DFT results

Crystal, Space group, Case, Theory, Result
Cu2Al2SSe3, C2, "Co_{Cu} defect, x_Co = 25%", r²SCAN, net spin moment of the cell 2 μB; largest spin moment on one atom 1.803 μB
YPtPdIn, F-43m, "(110) facet, t_film = 7.1 Å", r²SCAN, surface energy 1.1 J/m²